Computed values

Task: estimate the RPBE result for C migration by the interstitial mechanism in Mo [Im-3m] (path: the lowest for long-range travel) (remark: the same calculation in PBEsol missed its lab check).
Answer: migration volume (positive if pressure raises the barrier) 1.1 Å^3, rate of change of the diffusion barrier with equibiaxial tensile strain in the (110) plane, lowest value over orientations -61 meV/%, strain derivative of the migration barrier for biaxial strain in the (110) plane (tensile positive), maximum over orientations 62 meV/%, minimum strain derivative of the migration barrier over orientations, uniaxial stress along [100] (tensile strain positive) -63 meV/% and highest change in migration barrier per unit tensile strain over all orientations, uniaxial stress along [100] 99 meV/%

Q: What does rev-vdW-DF2 on r2SCAN+rVV10 geometries give for the reaction Si-C + NH3 → Si-NH2 + H-C of one molecule with one Si-C bond in organosilicate glass (SiCOH) with CH2 as a quarter of its bridges (modelled as Si32C16O48H32) (at one 1.85 Å bond picked as typical, with the attacked Si bonded to 2 O and 2 C, and the leaving C to 2 H and 2 Si at angles of 110°, 110° and 111° to the bond) (remark: the same calculation in r2SCAN+rVV10 missed its lab check on reaction energies; the glass is a bond-switching model)?
A: The energy of the product minus that of the free molecule plus the empty glass is 0.40 eV.